Relaxed structures from a DFT study of these cases:
- tetrakis(dimethylamido)hafnium adsorbed on a full inhibitor layer of acetic acid (bound by AcOH → C2H3O2* + ½ H2; 7.2 per nm²) on bare Pt(111)
- the reaction Hf(NMe2)4 → C8H23HfN4* + H* (by C-H scission; Hf(NMe2)4 = tetrakis(dimethylamido)hafnium) at a full inhibitor layer of acetic acid (bound by AcOH → C2H3O2* + ½ H2; 7.2 per nm²) on bare Pt(111)
- the reaction Hf(NMe2)4 → Hf(NMe2)3* + NMe2* (Hf(NMe2)4 = tetrakis(dimethylamido)hafnium) at a full inhibitor layer of acetic acid (bound by AcOH → C2H3O2* + ½ H2; 7.2 per nm²) on bare Pt(111)
- the reaction [C2H3O2]* + Hf(NMe2)4 → NMe2* + [C2H3O2]Hf(NMe2)3* (Hf(NMe2)4 = tetrakis(dimethylamido)hafnium) at a full inhibitor layer of acetic acid (bound by AcOH → C2H3O2* + ½ H2; 7.2 per nm²) on bare Pt(111)
- tetrakis(dimethylamido)hafnium adsorbed on a full inhibitor layer of acetic acid (bound by AcOH → C2H3O2* + ½ H2; 7.2 per nm²), less one molecule per cell, on bare Pt(111)
- the reaction Hf(NMe2)4 → C8H23HfN4* + H* (by C-H scission; Hf(NMe2)4 = tetrakis(dimethylamido)hafnium) at a full inhibitor layer of acetic acid (bound by AcOH → C2H3O2* + ½ H2; 7.2 per nm²), less one molecule per cell, on bare Pt(111)
- the reaction [C2H3O2]* + Hf(NMe2)4 → NMe2* + [C2H3O2]Hf(NMe2)3* (Hf(NMe2)4 = tetrakis(dimethylamido)hafnium) at a full inhibitor layer of acetic acid (bound by AcOH → C2H3O2* + ½ H2; 7.2 per nm²), less one molecule per cell, on bare Pt(111)

They can include metastable forms and reference structures, such as a clean host or a free molecule. Learned potentials proposed many of the starting structures, and made any amorphous part.

A slab (C32H60HfN4O24Pt100), relaxed in r2SCAN+rVV10 with the first 50 atoms held:
221
Lattice="13.878 0 0 -6.939 12.0187 0 0 0 32.5" pbc="T T F"
Pt 0 1.602 6
Pt 2.776 1.602 6
Pt 5.551 1.602 6
Pt 8.327 1.602 6
Pt 11.102 1.602 6
Pt -1.388 4.006 6
Pt 1.388 4.006 6
Pt 4.163 4.006 6
Pt 6.939 4.006 6
Pt 9.715 4.006 6
Pt -2.776 6.41 6
Pt 0 6.41 6
Pt 2.776 6.41 6
Pt 5.551 6.41 6
Pt 8.327 6.41 6
Pt -4.163 8.814 6
Pt -1.388 8.814 6
Pt 1.388 8.814 6
Pt 4.163 8.814 6
Pt 6.939 8.814 6
Pt -5.551 11.217 6
Pt -2.776 11.217 6
Pt 0 11.217 6
Pt 2.776 11.217 6
Pt 5.551 11.217 6
Pt 1.388 0.801 8.266
Pt 4.163 0.801 8.266
Pt 6.939 0.801 8.266
Pt 9.715 0.801 8.266
Pt 12.49 0.801 8.266
Pt 0 3.205 8.266
Pt 2.776 3.205 8.266
Pt 5.551 3.205 8.266
Pt 8.327 3.205 8.266
Pt 11.102 3.205 8.266
Pt -1.388 5.609 8.266
Pt 1.388 5.609 8.266
Pt 4.163 5.609 8.266
Pt 6.939 5.609 8.266
Pt 9.715 5.609 8.266
Pt -2.776 8.012 8.266
Pt 0 8.012 8.266
Pt 2.776 8.012 8.266
Pt 5.551 8.012 8.266
Pt 8.327 8.012 8.266
Pt -4.163 10.416 8.266
Pt -1.388 10.416 8.266
Pt 1.388 10.416 8.266
Pt 4.163 10.416 8.266
Pt 6.939 10.416 8.266
Pt 0.014 0.036 10.516
Pt 5.562 0.004 10.534
Pt 11.132 0.002 10.547
Pt -1.369 2.402 10.508
Pt 1.431 2.405 10.515
Pt 4.175 2.437 10.51
Pt 6.935 2.389 10.544
Pt 9.7 2.392 10.539
Pt -0.032 4.799 10.545
Pt 2.756 4.828 10.546
Pt 5.563 4.807 10.514
Pt 8.315 4.821 10.509
Pt 11.085 4.785 10.54
Pt -1.41 7.236 10.504
Pt 1.337 7.197 10.516
Pt 4.135 7.223 10.548
Pt 6.907 7.206 10.508
Pt 9.715 7.184 10.498
Pt -2.77 9.629 10.466
Pt 2.765 9.598 10.508
Pt 5.552 9.616 10.546
Pt 8.296 9.631 10.482
Pt -4.149 12.011 10.544
Pt 1.424 11.999 10.517
Pt 0.011 9.627 10.565
Pt -4.192 8.829 12.681
Pt 2.803 1.638 12.793
Pt 5.521 1.62 12.803
Pt 8.288 1.56 12.808
Pt 11.093 1.579 12.79
Pt 0.033 1.653 12.807
Pt -1.511 3.971 12.823
Pt 1.322 4.038 12.793
Pt 6.903 4.023 12.799
Pt 9.613 3.994 12.794
Pt 4.128 4.072 12.798
Pt -2.86 6.431 12.792
Pt -0.138 6.393 12.802
Pt 2.663 6.443 12.804
Pt 5.484 6.43 12.802
Pt 8.287 6.457 12.788
Pt -1.441 8.838 12.795
Pt 1.331 8.815 12.818
Pt 4.144 8.829 12.812
Pt 6.924 8.811 12.793
Pt -5.528 11.229 12.792
Pt -2.798 11.196 12.802
Pt -0.001 11.219 12.819
Pt 2.811 11.197 12.793
Pt 5.622 11.246 12.812
O 11.138 1.71 14.845
O 1.305 3.898 14.847
O 8.227 1.338 14.89
O 3.055 1.582 14.872
O 5.318 1.603 14.889
O 0.288 1.875 14.938
O -1.712 3.728 14.947
O 7.132 4.023 14.894
O 9.395 4.043 14.867
O 4.229 4.282 14.881
O -0.418 6.32 14.889
O 5.344 6.258 14.884
O -2.685 6.41 14.864
O 2.48 6.594 14.879
O 8.265 6.694 14.892
O 1.358 8.563 14.906
O 7.084 8.625 14.884
O -1.594 9.001 14.895
O 4.149 9.072 14.895
O -2.762 10.939 14.899
O 3.021 11.039 14.869
O -5.677 11.2 14.864
O 5.936 11.31 14.902
O 0.16 11.389 14.904
C 7.688 0.344 15.446
C 4.182 1.56 15.433
C 11.599 2.718 15.445
C 0.856 2.88 15.44
C 8.269 4.068 15.433
C 4.76 5.283 15.431
C -1.559 6.337 15.425
C 1.863 7.539 15.44
C 7.686 7.669 15.442
C -2.216 9.946 15.447
C 3.637 10.094 15.429
C 7.078 11.263 15.433
C 7.768 0.331 16.949
C 4.163 1.495 16.935
C 11.47 2.648 16.943
C 1.003 2.933 16.938
C 8.306 4.132 16.934
C 4.682 5.312 16.931
C -1.581 6.275 16.926
C 1.747 7.424 16.937
C 7.746 7.735 16.945
C -2.349 9.848 16.945
C 3.748 10.199 16.926
C 7.106 11.271 16.938
H 8.812 0.438 17.244
H 10.503 2.216 17.194
H 1.964 3.382 17.183
H 3.644 5.169 17.23
H 1.392 6.423 17.18
H 8.392 8.569 17.229
H -2.97 8.979 17.177
H 4.137 11.185 17.177
H 13.417 0.061 17.308
H 3.248 1.015 17.275
H 5.036 0.959 17.301
H 7.211 1.184 17.34
H 12.248 1.987 17.327
H 4.189 2.515 17.323
H 8.361 3.112 17.316
H 0.216 3.572 17.341
H 5.277 4.493 17.338
H 7.409 4.604 17.326
H 9.193 4.674 17.258
H -0.863 5.535 17.274
H -2.583 6.028 17.271
H 5.059 6.258 17.314
H -1.288 7.247 17.325
H 6.748 7.939 17.337
H 1.063 8.177 17.325
H 4.403 9.422 17.312
H 6.691 10.33 17.298
H -5.751 11.383 17.298
H 0.921 1.942 17.378
H 11.578 3.631 17.396
H 8.138 6.816 17.371
H 2.734 7.557 17.384
H -1.367 9.685 17.39
H 2.755 10.096 17.366
H -2.809 10.742 17.356
H 0.42 11.425 17.351
H 6.041 2.95 18.836
H -3.676 7.201 18.802
H 4.995 7.312 19.24
H 5.516 9.005 19.234
H 10.32 4.687 19.412
H 4.108 4.41 19.648
H 7.593 3.119 19.659
C 6.512 3.164 19.807
C -4.076 7.35 19.814
H -4.742 8.214 19.783
C 5.237 8.162 19.885
N 6.12 4.451 20.33
N 9.093 6.185 20.291
C 9.95 5.021 20.393
H 4.314 8.457 20.411
H 6.228 2.347 20.488
H -3.221 7.595 20.464
C 4.691 4.52 20.575
H 9.41 4.178 20.842
N 6.304 7.829 20.8
H 10.827 5.217 21.029
H 4.415 5.488 21.014
Hf 7.215 6.021 21.036
H 6.98 9.815 21.073
H 4.356 3.735 21.27
C 6.639 8.947 21.657
H 5.778 9.277 22.259
H 7.44 8.676 22.351
N 7.522 5.729 23.033
H 9.36 6.737 23.113
H 5.742 4.647 23.319
C 8.662 6.219 23.775
C 6.606 5.003 23.886
H 7.084 4.123 24.345
H 9.211 5.399 24.265
H 8.363 6.922 24.568
H 6.229 5.631 24.708

A slab (C32H60HfN4O24Pt100), relaxed in r2SCAN+rVV10 with the first 50 atoms held:
221
Lattice="13.878 0 0 -6.939 12.0187 0 0 0 32.5" pbc="T T F"
Pt 0 1.602 6
Pt 2.776 1.602 6
Pt 5.551 1.602 6
Pt 8.327 1.602 6
Pt 11.102 1.602 6
Pt -1.388 4.006 6
Pt 1.388 4.006 6
Pt 4.163 4.006 6
Pt 6.939 4.006 6
Pt 9.715 4.006 6
Pt -2.776 6.41 6
Pt 0 6.41 6
Pt 2.776 6.41 6
Pt 5.551 6.41 6
Pt 8.327 6.41 6
Pt -4.163 8.814 6
Pt -1.388 8.814 6
Pt 1.388 8.814 6
Pt 4.163 8.814 6
Pt 6.939 8.814 6
Pt -5.551 11.217 6
Pt -2.776 11.217 6
Pt 0 11.217 6
Pt 2.776 11.217 6
Pt 5.551 11.217 6
Pt 1.388 0.801 8.266
Pt 4.163 0.801 8.266
Pt 6.939 0.801 8.266
Pt 9.715 0.801 8.266
Pt 12.49 0.801 8.266
Pt 0 3.205 8.266
Pt 2.776 3.205 8.266
Pt 5.551 3.205 8.266
Pt 8.327 3.205 8.266
Pt 11.102 3.205 8.266
Pt -1.388 5.609 8.266
Pt 1.388 5.609 8.266
Pt 4.163 5.609 8.266
Pt 6.939 5.609 8.266
Pt 9.715 5.609 8.266
Pt -2.776 8.012 8.266
Pt 0 8.012 8.266
Pt 2.776 8.012 8.266
Pt 5.551 8.012 8.266
Pt 8.327 8.012 8.266
Pt -4.163 10.416 8.266
Pt -1.388 10.416 8.266
Pt 1.388 10.416 8.266
Pt 4.163 10.416 8.266
Pt 6.939 10.416 8.266
Pt 0.008 0.035 10.517
Pt 5.557 0.005 10.535
Pt 11.127 0.001 10.547
Pt -1.376 2.401 10.51
Pt 1.424 2.404 10.514
Pt 4.169 2.439 10.511
Pt 6.928 2.39 10.544
Pt 9.694 2.391 10.541
Pt -0.038 4.798 10.546
Pt 2.75 4.827 10.549
Pt 5.556 4.807 10.516
Pt 8.309 4.819 10.508
Pt 11.079 4.783 10.541
Pt -1.413 7.234 10.505
Pt 1.333 7.194 10.518
Pt 6.9 7.205 10.507
Pt 9.712 7.182 10.494
Pt -2.773 9.629 10.465
Pt 2.761 9.595 10.508
Pt 5.547 9.613 10.55
Pt 8.29 9.631 10.483
Pt -4.154 12.011 10.542
Pt 1.418 11.998 10.515
Pt 4.129 7.221 10.553
Pt 0.007 9.625 10.565
Pt -4.204 8.821 12.674
Pt 0.021 1.649 12.809
Pt 2.785 1.632 12.79
Pt 5.504 1.611 12.806
Pt 8.277 1.553 12.809
Pt 11.085 1.576 12.795
Pt -1.521 3.969 12.827
Pt 1.316 4.033 12.796
Pt 6.89 4.011 12.801
Pt 9.599 3.982 12.799
Pt 4.119 4.068 12.805
Pt -2.87 6.423 12.791
Pt -0.147 6.385 12.807
Pt 2.655 6.44 12.81
Pt 5.473 6.424 12.81
Pt 8.273 6.445 12.776
Pt -1.451 8.834 12.796
Pt 1.32 8.811 12.82
Pt 4.132 8.826 12.821
Pt 6.907 8.803 12.8
Pt -5.545 11.218 12.794
Pt -2.815 11.191 12.8
Pt -0.013 11.213 12.819
Pt 2.8 11.195 12.79
Pt 5.609 11.243 12.813
O 1.287 3.9 14.85
O 8.206 1.338 14.89
O 3.028 1.581 14.864
O 5.291 1.599 14.894
O 11.123 1.717 14.852
O 0.263 1.88 14.941
O -1.733 3.738 14.949
O 7.112 4.024 14.895
O 9.375 4.043 14.875
O 4.217 4.285 14.89
O -0.433 6.331 14.894
O 5.342 6.257 14.894
O -2.7 6.423 14.864
O 2.47 6.596 14.883
O 8.289 6.687 14.861
O 1.347 8.565 14.909
O 7.113 8.62 14.901
O -1.609 9.005 14.895
O 4.134 9.084 14.906
O -2.784 10.939 14.897
O 3.001 11.048 14.864
O -5.694 11.207 14.869
O 5.919 11.308 14.903
O 0.142 11.386 14.903
C 7.673 0.339 15.446
C 4.152 1.552 15.43
C 11.576 2.73 15.449
C 0.83 2.886 15.443
C 8.247 4.073 15.438
C 4.759 5.281 15.441
C -1.575 6.369 15.428
C 1.86 7.545 15.445
C 7.76 7.679 15.43
C -2.23 9.951 15.448
C 3.621 10.109 15.432
C 7.061 11.266 15.436
C 7.757 0.322 16.948
C 4.119 1.478 16.93
C 11.431 2.673 16.947
C 0.965 2.946 16.942
C 8.27 4.153 16.939
C 4.695 5.3 16.943
C -1.596 6.36 16.931
C 1.764 7.44 16.943
C 7.951 7.758 16.922
C -2.352 9.861 16.947
C 3.73 10.235 16.926
C 7.081 11.271 16.941
H 8.794 0.481 17.244
H 10.45 2.268 17.19
H 1.93 3.383 17.193
H 3.654 5.183 17.249
H 1.389 6.448 17.197
H 8.395 8.723 17.17
H -2.933 8.971 17.195
H 4.098 11.234 17.163
H 13.385 0.057 17.31
H 4.984 0.934 17.301
H 3.197 1.001 17.258
H 7.158 1.144 17.342
H 12.188 1.995 17.344
H 4.148 2.495 17.325
H 8.18 3.141 17.338
H 0.183 3.599 17.333
H 5.268 4.461 17.34
H 9.211 4.581 17.276
H 7.432 4.743 17.306
H -0.979 5.54 17.298
H 5.098 6.232 17.334
H -2.617 6.26 17.291
H 8.595 6.951 17.262
H -1.166 7.294 17.293
H 1.105 8.209 17.341
H 4.402 9.478 17.322
H 6.669 10.326 17.297
H -5.778 11.39 17.308
H 0.453 11.396 17.346
H 0.865 1.959 17.387
H 11.556 3.657 17.393
H 2.762 7.551 17.371
H 6.983 7.691 17.421
H -1.359 9.746 17.384
H 2.741 10.118 17.369
H -2.843 10.743 17.35
H 6.026 2.631 18.724
H 5.471 8.395 18.829
H 10.505 5.146 19.189
H 9.538 6.623 19.324
H 4.001 4.014 19.563
H 4.608 7.05 19.588
H 7.514 2.743 19.674
C 6.424 2.772 19.738
H 7.777 8.98 19.714
C 5.297 7.876 19.783
C 10.012 5.824 19.902
H 6.091 1.908 20.336
N 5.986 4.02 20.317
N 6.526 7.392 20.361
H 4.789 8.594 20.446
C 4.552 4.066 20.514
H -3.07 6.277 20.514
C 7.461 8.466 20.634
N 9.04 5.122 20.704
H 10.093 3.288 20.769
H 4.258 4.998 21.013
Hf 7.08 5.561 21.049
H 4.201 3.236 21.146
H 8.37 8.08 21.115
H 7.032 9.224 21.307
C 9.645 4.034 21.444
H 8.9 3.514 22.057
H 10.438 4.384 22.122
H 6.511 3.422 23.141
N 6.722 5.51 23.062
H 6.826 7.588 23.352
C 6.527 4.287 23.81
C 6.683 6.669 23.926
H 5.574 4.296 24.361
H 5.718 6.755 24.449
H 7.325 4.124 24.552
H 7.466 6.632 24.699

A slab (C24H36O24Pt100), relaxed in r2SCAN+rVV10 with the first 50 atoms held:
184
Lattice="13.878 0 0 -6.939 12.0187 0 0 0 25" pbc="T T F"
Pt 0 1.602 6
Pt 2.776 1.602 6
Pt 5.551 1.602 6
Pt 8.327 1.602 6
Pt 11.102 1.602 6
Pt -1.388 4.006 6
Pt 1.388 4.006 6
Pt 4.163 4.006 6
Pt 6.939 4.006 6
Pt 9.715 4.006 6
Pt -2.776 6.41 6
Pt 0 6.41 6
Pt 2.776 6.41 6
Pt 5.551 6.41 6
Pt 8.327 6.41 6
Pt -4.163 8.814 6
Pt -1.388 8.814 6
Pt 1.388 8.814 6
Pt 4.163 8.814 6
Pt 6.939 8.814 6
Pt -5.551 11.217 6
Pt -2.776 11.217 6
Pt 0 11.217 6
Pt 2.776 11.217 6
Pt 5.551 11.217 6
Pt 1.388 0.801 8.266
Pt 4.163 0.801 8.266
Pt 6.939 0.801 8.266
Pt 9.715 0.801 8.266
Pt 12.49 0.801 8.266
Pt 0 3.205 8.266
Pt 2.776 3.205 8.266
Pt 5.551 3.205 8.266
Pt 8.327 3.205 8.266
Pt 11.102 3.205 8.266
Pt -1.388 5.609 8.266
Pt 1.388 5.609 8.266
Pt 4.163 5.609 8.266
Pt 6.939 5.609 8.266
Pt 9.715 5.609 8.266
Pt -2.776 8.012 8.266
Pt 0 8.012 8.266
Pt 2.776 8.012 8.266
Pt 5.551 8.012 8.266
Pt 8.327 8.012 8.266
Pt -4.163 10.416 8.266
Pt -1.388 10.416 8.266
Pt 1.388 10.416 8.266
Pt 4.163 10.416 8.266
Pt 6.939 10.416 8.266
Pt 0.025 0.034 10.526
Pt 5.565 0.003 10.544
Pt -1.362 2.389 10.527
Pt 1.444 2.392 10.525
Pt 4.182 2.436 10.518
Pt 6.938 2.39 10.547
Pt -0.028 4.774 10.517
Pt 2.762 4.821 10.542
Pt 5.568 4.804 10.519
Pt 8.323 4.82 10.509
Pt 11.085 4.767 10.52
Pt -1.406 7.242 10.468
Pt 1.374 7.211 10.474
Pt 6.902 7.204 10.522
Pt 9.693 7.2 10.46
Pt -2.765 9.63 10.469
Pt 2.777 9.607 10.517
Pt 8.3 9.634 10.496
Pt 1.426 11.998 10.522
Pt 11.137 0.008 10.571
Pt 9.701 2.382 10.554
Pt 4.145 7.219 10.554
Pt 0.013 9.63 10.567
Pt 5.561 9.618 10.56
Pt -4.136 12.006 10.564
Pt -2.793 6.421 12.728
Pt -0.086 6.41 12.703
Pt -4.149 8.796 12.678
Pt 2.83 1.621 12.81
Pt 5.551 1.604 12.802
Pt 8.341 1.558 12.814
Pt 11.136 1.619 12.825
Pt 0.053 1.671 12.821
Pt -1.457 4.042 12.83
Pt 6.935 4.011 12.8
Pt 9.657 4.025 12.804
Pt 1.354 4.056 12.785
Pt 4.156 4.067 12.809
Pt 5.525 6.424 12.809
Pt 8.341 6.444 12.778
Pt 2.69 6.455 12.801
Pt -1.42 8.785 12.8
Pt 1.351 8.808 12.806
Pt 4.181 8.829 12.817
Pt 6.968 8.794 12.817
Pt -5.502 11.216 12.813
Pt -2.764 11.16 12.827
Pt 0.025 11.2 12.824
Pt 2.851 11.196 12.813
Pt 5.648 11.25 12.821
O 1.312 3.932 14.829
O 8.385 6.687 14.846
O 8.245 1.323 14.877
O 3.09 1.57 14.884
O 5.352 1.595 14.868
O 11.2 1.837 14.865
O 0.302 1.907 14.933
O -1.676 3.878 14.902
O 7.136 4.026 14.864
O 9.398 4.039 14.862
O 4.224 4.313 14.892
O 5.346 6.284 14.868
O 2.358 6.549 14.876
O 1.252 8.522 14.877
O 7.19 8.606 14.894
O -1.637 8.857 14.866
O 4.124 9.011 14.881
O -2.716 10.852 14.897
O 3.024 10.994 14.888
O -5.687 11.225 14.876
O 5.923 11.293 14.885
O 0.175 11.375 14.891
C 7.701 0.332 15.438
C 4.224 1.547 15.434
C 0.867 2.917 15.435
C 11.633 2.881 15.44
C 8.269 4.042 15.429
C 4.725 5.338 15.431
C 1.625 7.433 15.403
C 7.848 7.67 15.436
C -2.215 9.822 15.444
C 3.598 10.015 15.439
C 7.062 11.275 15.436
H 0.074 6.744 16.622
C 1.084 7.139 16.772
C 7.768 0.327 16.937
C 4.256 1.466 16.932
C 11.483 2.915 16.927
C 1.038 2.987 16.925
C 8.285 4.05 16.922
C 4.571 5.478 16.918
C 8.027 7.718 16.923
C -2.326 9.714 16.931
C 3.634 10.033 16.94
C 7.05 11.312 16.935
H 2.067 3.275 17.135
H 4.247 6.495 17.137
H 8.812 0.412 17.239
H 4.98 0.711 17.232
H 10.667 2.257 17.218
H 8.874 7.101 17.234
H 8.191 8.745 17.243
H -2.826 8.784 17.216
H 13.351 0.114 17.263
H 3.274 1.217 17.325
H 7.234 1.198 17.317
H 4.583 2.429 17.329
H 8.602 3.063 17.259
H 0.385 3.769 17.315
H 11.306 3.944 17.263
H 7.291 4.25 17.311
H 3.848 4.761 17.3
H 9.015 4.781 17.282
H 1.684 6.388 17.281
H 4.286 9.246 17.315
H 2.621 9.882 17.317
H 6.618 10.381 17.303
H -2.866 10.56 17.347
H 3.982 11.009 17.278
H -5.819 11.425 17.326
H 0.392 11.436 17.342
H 0.809 2.037 17.401
H 12.4 2.537 17.381
H 5.535 5.321 17.401
H 7.108 7.358 17.393
H 0.995 8.045 17.367
H -1.325 9.659 17.36
O -3.164 5.918 17.763
C -2.695 6.53 18.764
H -0.78 5.547 18.888
O -3.059 7.665 19.139
C -1.6 5.819 19.558
H -1.998 4.89 19.974
H -1.219 6.443 20.365

A slab (C32H60HfN4O24Pt100), relaxed in r2SCAN+rVV10 with the first 50 atoms held:
221
Lattice="13.878 0 0 -6.939 12.0187 0 0 0 32.5" pbc="T T F"
Pt 0 1.602 6
Pt 2.776 1.602 6
Pt 5.551 1.602 6
Pt 8.327 1.602 6
Pt 11.102 1.602 6
Pt -1.388 4.006 6
Pt 1.388 4.006 6
Pt 4.163 4.006 6
Pt 6.939 4.006 6
Pt 9.715 4.006 6
Pt -2.776 6.41 6
Pt 0 6.41 6
Pt 2.776 6.41 6
Pt 5.551 6.41 6
Pt 8.327 6.41 6
Pt -4.163 8.814 6
Pt -1.388 8.814 6
Pt 1.388 8.814 6
Pt 4.163 8.814 6
Pt 6.939 8.814 6
Pt -5.551 11.217 6
Pt -2.776 11.217 6
Pt 0 11.217 6
Pt 2.776 11.217 6
Pt 5.551 11.217 6
Pt 1.388 0.801 8.266
Pt 4.163 0.801 8.266
Pt 6.939 0.801 8.266
Pt 9.715 0.801 8.266
Pt 12.49 0.801 8.266
Pt 0 3.205 8.266
Pt 2.776 3.205 8.266
Pt 5.551 3.205 8.266
Pt 8.327 3.205 8.266
Pt 11.102 3.205 8.266
Pt -1.388 5.609 8.266
Pt 1.388 5.609 8.266
Pt 4.163 5.609 8.266
Pt 6.939 5.609 8.266
Pt 9.715 5.609 8.266
Pt -2.776 8.012 8.266
Pt 0 8.012 8.266
Pt 2.776 8.012 8.266
Pt 5.551 8.012 8.266
Pt 8.327 8.012 8.266
Pt -4.163 10.416 8.266
Pt -1.388 10.416 8.266
Pt 1.388 10.416 8.266
Pt 4.163 10.416 8.266
Pt 6.939 10.416 8.266
Pt 0.025 0.035 10.521
Pt -1.364 2.407 10.524
Pt 1.441 2.393 10.524
Pt 4.18 2.429 10.511
Pt 6.94 2.389 10.537
Pt 9.711 2.407 10.545
Pt -0.029 4.782 10.522
Pt 2.757 4.824 10.531
Pt 5.566 4.806 10.506
Pt 8.326 4.823 10.517
Pt 11.088 4.795 10.55
Pt -1.434 7.233 10.496
Pt 1.357 7.209 10.473
Pt 4.146 7.227 10.542
Pt 6.912 7.203 10.516
Pt 9.698 7.19 10.51
Pt -2.77 9.625 10.484
Pt 2.772 9.609 10.51
Pt 5.558 9.627 10.538
Pt 8.311 9.626 10.495
Pt -1.371 12.017 10.54
Pt 1.431 12.003 10.515
Pt 11.138 0.019 10.559
Pt 0.007 9.623 10.558
Pt -4.137 12.001 10.564
Pt -0.089 6.418 12.719
Pt -4.169 8.811 12.724
Pt 2.82 1.62 12.804
Pt 5.546 1.596 12.801
Pt 8.332 1.588 12.789
Pt 11.123 1.631 12.809
Pt 0.042 1.681 12.815
Pt 4.137 4.044 12.775
Pt 6.918 4.033 12.774
Pt 1.329 4.06 12.786
Pt 9.644 4.052 12.834
Pt 2.679 6.449 12.779
Pt 5.489 6.42 12.798
Pt 8.316 6.477 12.826
Pt -1.436 8.774 12.806
Pt 1.338 8.814 12.797
Pt 4.171 8.831 12.8
Pt 6.957 8.824 12.773
Pt -5.496 11.235 12.811
Pt -2.762 11.154 12.841
Pt 0.027 11.216 12.813
Pt 2.843 11.204 12.797
Pt 5.64 11.267 12.808
Pt -1.478 4.051 12.851
Pt -2.816 6.43 12.874
H -2.769 6.42 14.414
O 1.303 3.935 14.845
O 7.082 3.981 14.839
O 4.182 4.244 14.844
O 6.99 8.653 14.841
O 8.294 1.367 14.855
O 3.081 1.555 14.877
O 5.346 1.593 14.885
O 11.188 1.81 14.864
O 0.296 1.908 14.942
O 9.344 4.058 14.928
O 5.272 6.229 14.886
O 2.413 6.565 14.861
O 1.314 8.544 14.884
O -1.512 8.894 14.894
O 4.145 9.031 14.88
O 3.062 11.022 14.88
O -5.68 11.211 14.885
O 5.932 11.337 14.89
O 0.259 11.405 14.901
O -1.691 3.85 14.953
O 8.134 6.706 14.978
O -2.594 10.885 14.968
C 7.811 0.353 15.427
C 4.212 1.549 15.434
C 0.853 2.921 15.445
C 8.193 3.993 15.439
C 4.676 5.253 15.416
C 1.761 7.491 15.415
C 3.653 10.055 15.431
C 7.068 11.308 15.437
C 11.638 2.83 15.457
C 7.45 7.65 15.454
C -1.952 9.926 15.475
H -3.706 7.671 16.448
C 7.996 0.313 16.92
C 4.192 1.51 16.936
C 0.99 2.993 16.942
C 8.093 3.933 16.933
C 4.529 5.262 16.912
C 1.467 7.295 16.876
C 7.111 7.65 16.918
C -1.611 9.997 16.939
C 3.754 10.109 16.931
C 7.069 11.384 16.939
C 11.528 2.778 16.955
H 0.921 6.357 16.987
H 6.03 7.759 16.987
H -0.546 10.222 16.98
H 8.837 0.944 17.201
H 10.577 2.327 17.228
H 7.456 3.091 17.207
H 1.983 3.361 17.186
H 3.531 4.912 17.171
H 1.233 11.31 17.246
H 13.302 0.129 17.26
H 3.339 0.925 17.278
H 5.119 1.093 17.32
H 12.325 2.136 17.335
H 4.089 2.53 17.308
H 0.262 3.713 17.322
H 5.265 4.579 17.341
H 7.602 4.838 17.285
H 10.392 6.024 17.302
H 4.691 6.255 17.321
H 0.867 8.117 17.259
H 4.568 9.476 17.277
H 6.731 10.43 17.343
H 3.904 11.138 17.252
H -5.809 11.603 17.308
H 7.095 0.683 17.411
H 0.824 2.024 17.406
H 11.617 3.764 17.403
H 9.061 3.854 17.416
H 7.438 6.754 17.436
C -3.683 7.09 17.373
H 2.397 7.208 17.44
H 7.559 8.519 17.393
H -1.759 9.03 17.418
H 2.821 9.74 17.36
H -2.169 10.778 17.446
H -4.238 9.502 17.603
H -1.369 6.666 18.271
N -3.897 7.614 18.514
C -4.192 9.04 18.593
H -5.144 9.173 19.109
H -0.414 5.514 19.209
C -0.879 6.517 19.236
H -3.424 9.528 19.196
H 6.432 5.318 19.266
H -0.048 7.238 19.306
O 10.145 4.545 19.397
H 6.379 7.683 19.606
H 9.848 1.97 19.942
H 7.747 4.34 19.93
C 7.107 5.199 20.131
H 11.549 2.316 20.216
N -1.796 6.658 20.333
N 7.881 6.394 20.382
C 10.271 3.974 20.516
Hf 9.99 6.57 20.547
C 6.97 7.511 20.523
C 10.542 2.504 20.593
H 7.505 8.432 20.763
H 6.463 4.952 20.99
H 6.24 7.34 21.332
H -2.252 9.078 21.359
H 10.464 2.143 21.615
O 10.18 4.665 21.587
C -1.064 6.544 21.583
H -0.566 5.564 21.673
H -0.279 7.313 21.67
N -3.982 8.054 21.962
C -3.028 9.132 22.125
H -3.52 10.115 22.053
H -1.731 6.65 22.442
H 8.212 7.263 22.939
C 8.918 8.089 23.034
H 8.346 9.03 23.037
H -2.535 9.097 23.108
H -4.472 8.009 24.016
